Computed values

r²SCAN run on Fr2ThI6 (P-3m1, No. 164) finished: computed minimum vertical band gap = 3.468 eV
r²SCAN run on barium chromate(VI) (Cmcm, No. 63), (001) face, 15.9 Å thick film finished: computed minimum vertical band gap = 2.581 eV; vs expt.: bulk BaCrO4 (Pnma): band gap = 2.6 eV